First-principles data

clean CoSi2(111) with the surface stacking sequence Si/Co/Si, surface Co atom (bonded to 7 Si, and to Sn of the adsorbate; 0.3 Å below the adsorbate-free surface's top heavy atom) beside intact adsorbed Sn(NMe2)4, adsorbed at a surface density of 0.91 × 10¹⁴ per cm² by PBEsol ΔSCF on r2SCAN+rVV10 geometries (remark: its lab check passed, but had no case like this; partly dissociated, with a bond stretched by over 18%; its calibration, in a metal, may not carry over; at best metastable, as a reacted form is lower) => core-level Co 2p3/2 binding energy (from the Fermi level, calibrated to one measured line) 778.51 eV
uncovered (0001) face of cobalt, surface Co atom (bonded to 9 Co, and to O of the adsorbate; 0.1 Å above the adsorbate-free surface's top heavy atom; one of 4 alike) beside intact adsorbed MoO2Cl2, adsorbed at a surface density of 1.19 × 10¹⁴ per cm² by PBEsol ΔSCF on r2SCAN+rVV10 geometries (remark: its lab check passed, but had no case like this; partly dissociated, with a bond stretched by over 18%; its calibration, in a metal, may not carry over; at best metastable, as a reacted form is lower; about the mean of a spin-split line) => core-level Co 2p3/2 binding energy (from the Fermi level, calibrated to one measured line) 778.17 eV